Compound; System; Functional; Remark; Result
N on O's site in a stack of orthorhombic Hf0.5Zr0.5O2 between TiN(111) electrodes; 1.1 Å from the electrode's outer plane at interface 1, at a site bonded to 3 Ti + 1 Zr, 6.3×10¹³ per cm²; LAK; one site in one model; "change in the electrode's Bader electron count caused by the defect -0.14; atoms-in-molecules (AIM) net charge on the nitrogen atom -1.72 e"
interstitial N in the stack Mo(110)/amorphous Al2O3/Mo(110), with 6.2 additional O/nm²; 1.3 angstrom from the electrode's outer atomic plane at interface no. 1, 8.9×10¹³ per square centimetre; PBEsol; "one site in one model; the defect moves or rebonds away from this site"; "change in the electrode's Bader electron count caused by the defect -1.11; atoms-in-molecules (AIM) net charge on the nitrogen atom -1.50 e"
Al replacing Hf in the TiN(001)/m-HfO2(010)/TiN(001) stack with 7.5 additional O per square nanometre; 7-fold O-coordinated site in m-HfO2, 3.4 Å from the electrode's outermost plane at interface 1, 9.4×10¹³ cm⁻²; PBEsol; "one site in one model; the defect moves or rebonds away from this site"; "change in the electrode's Bader electron count caused by the defect -0.30; atoms-in-molecules (AIM) net charge on the aluminum atom 2.54 e"
interstitial H in a stack of amorphous ZrO2 sandwiched between TiN(001) electrodes; 1.8 angstrom from the electrode's outer atomic plane at interface no. 1, 8.6×10¹³ per square centimetre; HSE06; one site in one model; "change in the electrode's Bader electron count caused by the defect 0.38; atoms-in-molecules (AIM) net charge on the hydrogen atom -0.61 e"